r2SCAN gives N on O's site near the interface of amorphous SiO2 on amorphous InGaZnO4 (1.3 Å into the amorphous InGaZnO4 from interface 1) (remark: one site in one model; one charge is only metastable; the glass itself may hold the carrier; includes a wider rearrangement of the stack; an unsure charge correction; the same calculation in HSE06 missed its lab check) a (+5/+4) charge transition level above the VBM of amorphous InGaZnO4 of 1.96 eV.